Computed values

According to r2SCAN+rVV10, WNi3P5 (space group C2/m) has a computed bandgap energy of 0.00 eV.